Computed values

We ran DFT (PBEsol) on trigonal WTiN (P3m1) and found that its formation energy is -0.9 eV/atom.